## sulfur substituted for germanium on the film side of the interface between amorphous Ti₀.₅₀(Si,Ge)0.50 and the Si₀.₅Ge₀.₅ substrate (sample 1, site 7, surrounded by 5 Ti and 2 Ge)
PET-MAD (a learned potential, unrelaxed) results
E_seg (bulk → site): -2.13 eV

## sample 4 of Si₀.₅Ge₀.₅ contacted by amorphous Ti₀.₅₀(Si,Ge)0.50 with the Si atom at site 1 of plane 3 (adjacent to 3 Ge and 1 Si) replaced by Ga
HSE06 with spin–orbit coupling results
E_seg (bulk → site): -0.853 eV
electron Schottky barrier shift ΔφBn: 0.318 eV

## sample 11 of Si₀.₅Ge₀.₅ contacted by amorphous Ti₀.₅₀(Si,Ge)0.50 with the Si atom at site 2 of plane 2 (adjacent to 3 Ge and 1 Si) replaced by P
HSE06 with spin–orbit coupling results
E_seg (bulk → site): -0.576 eV
electron Schottky barrier shift ΔφBn: -0.816 eV

## antimony substituted for germanium on the film side of the interface between amorphous Ti₀.₃₃(Si,Ge)0.67 and the Si₀.₅Ge₀.₅ substrate (sample 1, site 3, surrounded by 2 Ti and 3 Ge)
PET-MAD (a learned potential, unrelaxed) results
E_seg (bulk → site): -0.866 eV